First-principles data

compound	functional	remark	calculated electronic band gap taking tail states into account [eV]
a-LaSiON (24.8 at.% La, 14 at.% Si, 53.2 at.% O and 8 at.% N)	DFT-HSE06	a learned potential made the glass	4.533
amorphous aluminum magnesium silicon oxide (Mg/(Al+Mg+Si) = 0.22, Si/(Al+Mg+Si) = 0.19)	DFT-HSE06	a learned potential made the glass	5.159
amorphous silicon aluminum scandium oxide (Al/(Si+Al+Sc) = 0.43, Sc/(Si+Al+Sc) = 0.09)	DFT-r2SCAN	a learned potential made the glass	4.590
amorphous magnesium silicon titanium oxide (Si/(Mg+Si+Ti) = 0.36, Ti/(Mg+Si+Ti) = 0.09)	DFT-HSE06	a learned potential made the glass	4.516